First-principles data

Q: What does HSE06 hybrid DFT give for Ta3Pb (space group I-42m) (-1.5% biaxial strain in the (110) plane)?
A: The calculated band gap is 0.00 eV.
In the lab, unstrained Ta3Pb (Pm-3n) shows a band gap of 0 eV (a metal, no gap).

Task: estimate the DFT (PBEsol) result for TaCo$_{2}$ (space group Fd-3m) (-4.5% uniaxial deformation along [111], cell otherwise fixed).
Answer: calculated band gap 0.00 eV

Q: What does SevenNet-0 (machine-learned potential) give for V$_{6}$SnSb (space group Pm-3) (remark: without LO-TO splitting)?
A: The top optical phonon is 218 cm-1.

Q: What does r²SCAN+D3(BJ) give for POCl$_{3}$ (space group Pmn2$_{1}$) (pressurized to 3 GPa)?
A: The onset of strong absorption (10 per μm) is 5.934 eV, the reflectance at 589 nm is 8.167 %, the refractive index at 589 nm is 1.800, the extinction coefficient at 589 nm is 0.000, the refractive index at 193 nm is 2.225 and the extinction coefficient at 193 nm is 0.302.